DFT results

Nb2N3 [Pnma] by DFT-r2SCAN => intermediate principal plasma energy normalized to the largest 0.66, solar absorptance αs (flat surface) 61 %, luminous transmittance in daylight (10 nm film) 35 %, −ε′/ε″ (532 nm) 0.00, reflectance at 532 nm 39 %, polarization contrast in reflectance at 532 nm 6 points